When GeHf2O8Si [C2/m] is calculated with DFT-LDA, the volume is 10.3 Å^3/atom.
We ran PBE+D3 on ordered Na0.75Li0.25F [Pm-3m] and found that its volume is 11.7 Å^3/atom.
We ran DFT (PBEsol) on CNNb2 [Pmmn] and found that its volume is 10.8 Å^3/atom.
When Pb4SSe2Te [Pmmm] is calculated with DFT (PBEsol), the volume is 29.0 Å^3/atom.